When an O atom (bonded to 3 In and 1 Zn; 3.00 Å from the defect) at interstitial H (charge +1; as a hydroxyl; nearest metals Zn at 2.4 Å, In at 2.6 Å, In at 2.8 Å, In at 2.8 Å and In at 3.4 Å) in amorphous In-Zn mixed oxide with a molar In-to-Zn ratio of 2:1 is calculated with DFT (r2SCAN) (remark: such values missed their lab check; a learned potential made the glass; includes a lasting rearrangement of the glass), the quadrupole coupling C_Q of ¹⁷O is -2.77 MHz and the field-gradient asymmetry η is 0.72.
When an Y_Zr-H_i pair in m-ZrO2 (charge +1, spin 1/2, about C1 symmetry, nucleus: H with 1 O at 0.98 Å and 1 Zr at 2.35 Å, part of the defect, 2.93 Å from the atom with the most spin) is calculated with DD-PBE0 on HSE06 geometries (remark: a lower, rearranged state exists), the isotropic ¹H hyperfine coupling a is -0.30 MHz, the axial ¹H hyperfine coupling b (A∥ = a + 2b) is 1.90 MHz and the net spin on the atom (in its Voronoi cell) is 0.000 electrons.
When SiHCl3(a) → SiCl3(a) + H(a) on Si-terminated Mo3Si(110) predosed to a coverage of 5.9 I atoms/nm² (A = 1.35 nm²) is calculated with rev-vdW-DF2 (remark: this method missed its lab check on clean surfaces' barriers; the barrier may be too high, as the path starts above the reactants' lowest state; the layer rearranges into a higher form than its reference, and a lower one may exist), the activation barrier from the adsorbed reactant is 1.61 eV and the energy of the transition state relative to the gas-phase reactant is 1.31 eV.
When an ordered monolayer of the thiol C11H25NS (R-SH → RS* + ½ H2, R = 11-aminoundecyl) on pristine Co(0001) (Γ = 5.44 molecules nm⁻², 2/cell) is calculated with rev-vdW-DF2 (remark: this kind of calculation missed its lab check; such changes were mostly too negative), the change in work function on coating is -1.59 eV.
When V_O in a monoclinic-HfO2(010) stack between Mo(110) electrodes (4-fold Hf-coordinated site in m-HfO2, 6.7 Å from the electrode's outermost plane at interface 1, 9.4×10¹³ cm⁻²) is calculated with LAK (remark: one site in one model; not checked against measurements), the formation energy at the electrode's Fermi level (against O2 molecules) is 6.69 eV, the scavenging energy to move this site's O into the electrode (negative if favourable) (between the electrode's inner atoms) is 6.08 eV and the energy to move this site's O to the nearer interface (negative if favourable) is 2.05 eV.
We ran PBEsol on r2SCAN geometries on the Mg_Ir defect in IrSi (Pnma) (chemical potentials bounded by the elemental phases or spontaneous vacancy formation, competing compounds not considered) (remark: not checked against measurements) and found that its solution energy (Ir-rich, Mg from bulk Mg) is 0.81 eV and its solution energy (Si-rich, Mg from bulk Mg) is -0.64 eV.
We ran r2SCAN on HSE06 geometries on Y on Al's site next to Y on Al's site in alpha-Al2O3 (R-3c) (charge +1, spin 1/2, about C1 symmetry, nucleus: Al with 6 O at 1.82 to 2.01 Å, 2.01 Å from the atom with the most spin) (remark: the isotropic part lacks core polarization) and found that its isotropic ²⁷Al hyperfine coupling a is -11.9 MHz and its axial ²⁷Al hyperfine coupling b (A∥ = a + 2b) is 1.60 MHz.
We ran RPBE ΔSCF on r2SCAN+rVV10 geometries on a C atom (bonded to H and 2 C; one of 5 alike) of intact adsorbed aniline on bare NiAl(110) (coverage 1.08 per nm²) (remark: not checked against measurements) and found that its core-level C 1s binding-energy shift (relative to C bonded to H and 2 C in gaseous aniline, a mean over 5 such atoms, after adding the adsorbate-free surface's work function) is -0.58 eV.
When La,H-codoped polar orthorhombic Hf0.5Zr0.5O2 (Pca2₁) with La on 6.25% of cation sites and H on 3.12% of anion sites (no applied stress, Hf15Zr15La2O62H2 quasirandom supercell (one configuration), homogeneous reversal via polar-spacer layer interchange) is calculated with r2SCAN+rVV10 (remark: this method missed its lab check; another path to the same state is lower; real films switch at far lower fields), the intrinsic coercive field from the path's steepest slope (forward) is 15.5 MV/cm and the intrinsic coercive field from the path's steepest slope (backward) is 9.9 MV/cm.
When the reaction Si-N + HCl → Si-Cl + H-N of one molecule with one Si-N bond in amorphous Si4O5N2 (at one 1.62 Å bond picked for a low transition state, with the attacked Si bonded to 4 N, and the leaving N to 2 Si at an angle of 142° to the bond) is calculated with rev-vdW-DF2 on r2SCAN+rVV10 geometries (remark: not checked against measurements; a learned potential made the glass), the energy of the molecule beside the bond before it reacts (relative to the free gas and the empty glass) is -0.40 eV.
We ran ωB97M-V//ωB97X-D3(BJ) on the gas-phase dissociation Si(NMe2)3(OMe)⁺ → Si(NMe2)2(OMe) + NMe2⁺ (rearranged) (remark: not checked against measurements) and found that its dissociation energy at 0 K is 2.83 eV.
When a freestanding 1.91-nm-thick (110)-oriented thin film of OsAl (Pm-3m) (thickness of 9 atomic planes) is calculated with DFT (r2SCAN), the relaxed interlayer spacing (layers 1 and 2 from the top) is 2.120 Å, the relaxed interlayer spacing (layers 2 and 3 from the top) is 2.105 Å and the relaxed interlayer spacing (layers 3 and 4 from the top) is 2.121 Å.
We ran hybrid DFT (HSE06) on vanadium (V, which isn't a vacancy) on Al's site in zinc-blende AlAs (F-43m) (in its lowest form at each charge) (remark: not checked against measurements) and found that its relaxation volume (charge -1, Fermi level at the valence band top) is 6.1 Å³, its relaxation volume (charge -1, Fermi level at the conduction band bottom) is 9.5 Å³, its slope of the formation energy with tensile biaxial strain in the (001) plane (charge -1, Fermi level at the valence band top) is -30 meV/%, its slope of the formation energy with tensile strain under uniaxial stress along [110] (charge -1, Fermi level at the valence band top, minimum over orientations) is -25 meV/% and its slope of the formation energy with tensile strain under uniaxial stress along [110] (charge -1, Fermi level at the valence band top, maximum over orientations) is -4 meV/%.
We ran hybrid DFT (HSE06) on Be on Ga's site next to Mg on Ga's site in beta-Ga2O3 (C2/m) (charge -1, spin 1/2, on the Ga site with 4 O at a mean 1.84 Å and the Ga site with 6 O at a mean 2.00 Å, about C1 symmetry, nucleus: Be with 4 O at 1.63 to 1.73 Å, part of the defect, 1.73 Å from the atom with the most spin) and found that its net p spin on the atom (in its PAW sphere) is -0.007 electrons.
We ran DLPNO-CCSD(T)/CBS//B3LYP-D4 plus ωB97M-V/SMD solvation on F⁻-induced Si-Ge bond rupture with NH4⁺ present in the SiH3-GeH3 cluster model of SiGe in aqueous media (microsolvated by 3 additional H2O, c(preassociated etchant) = 1 mol/L, associative path) (remark: this method missed its lab check) and found that its Gibbs energy of the reactant complex relative to the separated reactants (25 °C) is 34.6 kJ/mol, its Gibbs energy of the first transition state relative to the separated reactants (Si-F forms, 25 °C) is 75.9 kJ/mol, its Gibbs energy of the first intermediate relative to the separated reactants (adduct, 25 °C) is 53.1 kJ/mol, its Gibbs energy of the second intermediate relative to the separated reactants (with the bond broken and a new group on the center, 25 °C) is 69.2 kJ/mol, its Gibbs energy of the third intermediate relative to the separated reactants (with the bond broken and a new group on the center, 25 °C) is 71.3 kJ/mol and its Gibbs energy of the fourth transition state relative to the separated reactants (H transfer, 25 °C) is 84.1 kJ/mol.
We ran LAK on r2SCAN geometries on an O atom (bonded to 1 In and 3 Zn; 2.48 Å from the defect) at an O vacancy holding one H (charge -1; as H on metal; the missing O was bonded to 5 Zn; nearest metals Zn at 1.8 Å, Zn at 1.9 Å, Zn at 2.1 Å, Zn at 2.2 Å and Zn at 2.3 Å) in amorphous In-Zn mixed oxide with a molar In-to-Zn ratio of 1:2 (remark: such values missed their lab check; a learned potential made the glass; it may ionize in a larger cell; metals trap two of the electrons, and in HSE06 such forms are almost never as stable as charge +1) and found that its quadrupole coupling C_Q of ¹⁷O is 3.24 MHz.
We ran r2SCAN ΔSCF on r2SCAN+rVV10 geometries on an F atom (in F5Mo; bonded to Mo) of the adsorbed product of the step MoF6 → MoF5* + F* on pristine Cu(111) (θ = 1.14 nm⁻²) (remark: not checked against measurements; may be in another magnetic state; the product may have lower forms) and found that its core-level F 1s binding-energy shift (relative to F bonded to Mo in gaseous MoF6, after adding the adsorbate-free surface's work function) is -5.43 eV, its initial-state part of the F 1s shift (relative to F bonded to Mo in gaseous MoF6, after adding the adsorbate-free surface's work function) is -1.48 eV and its final-state (screening) part of the F 1s shift (relative to F bonded to Mo in gaseous MoF6, after adding the adsorbate-free surface's work function) is -3.95 eV.
We ran r2SCAN on HSE06 geometries on Cu substituting for B in c-BN (charge +1, spin 3/2, about Td symmetry, nucleus: N with 3 B at 1.54 Å and 1 Cu at 1.80 Å, 1.8 Å from the atom with the most spin, mean of 4 alike) and found that its quadrupole coupling eQVzz/h of ¹⁴N is 0.86 MHz and its net spin on the atom (in its Voronoi cell) is 0.344 electrons.
When a single Zn adatom at an A step (with a square microfacet) of Au(111) is calculated with r2SCAN+rVV10, the distance to the nearest Au atom (at the step's foot) is 2.54 Å, the Bader charge (at the step's foot) is 0.57 e and the magnitude of its Hirshfeld spin moment (at the step's foot) is 0.00 μB.
We ran HSE06 on r2SCAN geometries on an O atom (bonded to 1 Ga and 3 Zn; to 1 Ga and 2 Zn without the defect; 3.54 Å from the defect) at an O vacancy with one H 2.1 Å away (charge +1; as H on metal; the missing O was bonded to 3 Ga; the metals nearest to the vacant site are Ga at 1.9 Å, Ga at 2.2 Å, Ga at 2.4 Å, Zn at 2.6 Å and Zn at 2.7 Å) in amorphous Ga-Zn mixed oxide with a molar Ga-to-Zn ratio of 1:2 (remark: such values missed their lab check; a learned potential made the glass) and found that its quadrupole coupling C_Q of ¹⁷O is 3.13 MHz.
When a freestanding 1.3-nm-thick (0001)-oriented thin film of TaN (P-6m2) (9-atomic-layer slab, Ta termination on both surfaces, ordered N overlayer adsorbed on the upper one at a coverage of 6.7 atoms/nm²) is calculated with DFT (r2SCAN), the height of N above the film's highest atom is 1.04 Å and the shortest distance from adsorbed N to Ta is 1.94 Å.
We ran rev-vdW-DF2 on Al(CH3CH(CH2)CH3)2 adsorbed on Al/Cu-terminated η2-CuAl(001) (axes b < c < a) and found that its work function change on adsorption (one adsorbate per 1.23 nm²) is -0.21 eV and its highest harmonic wavenumber of the adsorbate is 2999 cm-1.
When a Ge_La-Si_La pair in hexagonal La2O3 (charge -1, spin 1/2, about C1 symmetry, nucleus: O with 3 La at 2.24 to 2.32 Å, 3.15 Å from the atom with the most spin) is calculated with hybrid DFT (HSE06) (remark: this charge is never the stable one), the net p spin on the atom (in its PAW sphere) is 0.011 electrons.
We ran RPBE + transition-state theory with a kT/h prefactor on a Ga dangling bond (backed by two As and one O) near the interface of Al2O3 on cation-terminated In0.5Ga0.5As(001) (0.5 Å into the In0.5Ga0.5As from interface 1, the upper cation-terminated (001) face of In0.5Ga0.5As against Al2O3, total charge 0, reaction: among the atoms of Ga• + NH3, a step that breaks N-H and forms Ga-H and Al-O) (remark: one path at one site in one model; a more direct path may be much lower; not checked against measurements) and found that its log10 of the zero-point-corrected forward rate per second (at 125 °C) is -3.4 and its log10 of the zero-point-corrected forward rate per second (at 400 °C) is 3.5.
We ran transition-state theory on r2SCAN+rVV10 on the reaction Si-O + NH3 → Si-NH2 + H-O of one molecule with one Si-O bond in Hf2Si2O5N2 with an amorphous structure (one low-TS site: 1.61 Å Si–O bond, target Si with 3 O and 1 N nearest neighbours, departing O with 1 Si and 1 Hf nearest neighbours at an angle of 166° to the bond) (remark: not checked against measurements; a learned potential made the glass; other bonds change too; the highest of 2 saddles; includes the molecule's move from another atom, where it may react more easily; the attacked bond doesn't fully break; a higher saddle may lie on the way; no tunnelling or back reaction) and found that its log10 of the prefactor in s⁻¹ (including the zero-point term, 25 °C) is 13.7, its log10 of the prefactor in s⁻¹ (including the zero-point term, 400 °C) is 13.2 and its log10 of the prefactor in s⁻¹ (including the zero-point term, 900 °C) is 13.0.
We ran LAK ΔSCF on r2SCAN geometries on an added O atom (bonded to 1 Al at 1.70 Å and 1 Ti at 1.75 Å with an angle of 119°; 1.7 Å into the amorphous Al2O3 from the electrode's outer plane) at interstitial O (1.7 Å into the amorphous Al2O3 from the electrode's outer plane) in a stack of TiN(001)–amorphous Al2O3–TiN(001) junction with O added at an areal density of 5.2 nm⁻² (remark: atoms' shifts narrowly missed their lab check; one small model of the interface; the stack has a lower, rebuilt form; includes a wider rearrangement of the stack; atoms move off their sites; the oxide's binding energies are probably too high) and found that its core-level O 1s binding energy (from the Fermi level, calibrated to one measured line) is 529.71 eV.
When the gas-phase dissociative electron attachment e⁻ + SbCl2(NEtMe) → SbCl2 + NEtMe⁻ is calculated with B2GP-PLYP-D3(BJ)//ωB97X-D3(BJ) (remark: not checked against measurements), the thermochemical threshold energy at 0 K is 1.86 eV.
We ran DFT (r2SCAN) on La substituting for Hf near the a-HfO2/a-SiO2 interface (0.4 Å into the amorphous SiO2 from interface 2, at a site bonded to 7 O, Fermi level at the VBM of amorphous HfO2, against double hcp La and hcp Hf) (remark: one site in one model; not checked against measurements) and found that its formation energy (charge -1) is 2.24 eV.
We ran PBEsol on HSE06 geometries on a Hf_Si-Mg_Si pair in β-Si3N4 (charge -1, spin 1/2, about Cs symmetry, nucleus: Hf with 5 N at 1.98 to 2.64 Å, part of the defect, 1.98 Å from the atom with the most spin) and found that its net spin on the atom (in its Voronoi cell) is -0.002 electrons.
When an In_Ge-N_Ge pair in Ge (at the measured lattice, charge -1, spin 1/2, about C3v symmetry, nucleus: Ge with 4 Ge at 2.45 to 2.48 Å, 4.21 Å from the atom with the most spin, mean of 6 alike) is calculated with hybrid DFT (HSE06) (remark: the cell is far too small for this state; sensitive to the k-mesh), the net spin on the atom (in its Voronoi cell) is 0.018 electrons, the net s spin on the atom (in its PAW sphere) is 0.006 electrons and the net p spin on the atom (in its PAW sphere) is 0.004 electrons.
We ran RPBE//r2SCAN+rVV10 on the ligand transfer F* + MoO2Cl2 → Cl* + MoO2FCl, which hands Cl to a top La atom (originally bonded to 9 F) on (0001) surface of LaF3 (cell area 1.33 nm²) (remark: r2SCAN+rVV10 missed its lab check on barriers; a higher saddle may lie on the way; a lower path may exist; other bonds change too) and found that its reverse barrier (from the adsorbed products) is 0.27 eV.
We ran DD-r2SCAN on In on Ga's site next to interstitial N in wurtzite GaN (P63mc) (net spin 1 μB at charge 0 and 0 μB at charge -1) (remark: the pair isn't bound at some charges; such barriers missed their lab check, and real ones can be far lower) and found that its classical capture barrier from the configuration-coordinate curves (electron capture at charge 0) is 0.00 eV, its Marcus capture barrier (electron capture at charge 0) is 0.00 eV, its classical capture barrier from the configuration-coordinate curves (hole capture at charge -1) is 1.97 eV and its Marcus capture barrier (hole capture at charge -1) is 1.12 eV.